DFT results

* CsSrBr$_{3}$ in #62: r2SCAN+rVV10 volumetric mass density 3.84 g cm⁻³, energy relative to the most stable decomposition products 19 meV per atom, cohesive energy per atom 3.72 eV/atom
* monoclinic LiMnSn₂O₆ in C2/m, monoclinic: r2SCAN+U calculated VBM–CBM gap 2.33 eV
* KNi$_{5}$SiAs$_{2}$ in #123: DFT (r2SCAN) cell volume per atom 15.3 A^3/atom
* Ba2Bi2O5 in P21/c: DFT (r2SCAN) volumetric mass density 7.56 g cm⁻³, cohesive energy per atom 4.63 eV/atom
* spinel MnO$_{2}$, compare: structure: RPBE against the same structure RPBE energy relative to the lower-energy structure reported for its trial 6 meV per atom
* Ba$_{2}$Pt$_{8}$Ag$_{2}$Zn$_{7}$ in #12: DFT (r2SCAN) B$_{0}$ 122 GPa
* KCo$_{2}$O$_{4}$ in #11: r2SCAN+U cell volume per atom 12.3 A^3/atom
* Hg$_{3}$CdSe$_{4}$ in #121: r2SCAN+rVV10 B$_{0}$ 51 GPa
* Na$_{3}$Al(BO$_{3}$)$_{2}$ in #164, start: r²SCAN: GW (G0W0 from r2SCAN) calculated VBM–CBM gap 6.24 eV
* Hf$_{2}$Re$_{2}$SiH$_{5}$ in #129: DFT (r2SCAN) magnetic moment 0.00 μB/atom
* orthorhombic CeCu₂Al₇ in Amm2, orthorhombic: DFT (PBE) volumetric mass density 4.35 g cm⁻³, energy relative to the most stable decomposition products 49 meV per atom, cohesive energy per atom 3.78 eV/atom, total density of states (TDOS) at E$_{F}$ 0.70 per eV per atom
* U$_{3}$Cu$_{3}$P$_{4}$ in #220: DFT (PBE) magnetic moment 0.00 μB/atom